Simulation summary

Q: What does r2SCAN give for Sn substituting for Si (site 7 of 11) in Si11C3 [Cm] (1 in 33)?
A: The substitution energy E<sub>sub</sub> is 1.6 eV.

Q: What does HSE06 give for MgHg2S3 [Cmc21]?
A: The formation energy is -0.7 eV/atom.

Task: estimate the PBEsol result for a (010) slab of CoPuC<sub>2</sub> [Amm2, no. 38] (slab thickness = 9.0 Å) (remark: doubtful).
Answer: surface energy γ 2.6 J/m²

Task: estimate the PET-MAD-S 1.6 (machine-learned potential) result for PoSe [P4/mmm, no. 123].
Answer: bulk elastic modulus 56 GPa

Task: estimate the PET-OMAD-S (machine-learned potential) result for Cu6HfZr2As6 [P-31m].
Answer: average volume per atom 17 Å³/atom

Q: What does r2SCAN+D3(BJ) give for a silicon-for-phosphorus substitution in HgNaPO<sub>4</sub> [Cmcm, no. 63] (1 in every 4 substituted)?
A: The total spin moment m<sub>s</sub> of the cell is 0.998 μB and the largest atomic spin magnetic moment is 0.312 μB.

Q: What does SevenNet-0 (machine-learned potential) give for a silver-for-zinc substitution in orthorhombic ZnSiN<sub>2</sub> (1 in every 8 substituted)?
A: The substitution energy E<sub>sub</sub> is 2.9 eV.

Q: What does r2SCAN give for a neutral vacant manganese site in Zr<sub>2</sub>Mn<sub>2</sub>CGe<sub>2</sub> [I4/mmm, no. 139] (35 atoms per supercell, pure elements as reference)?
A: The defect formation enthalpy ΔH<sub>f</sub> is 1.7 eV.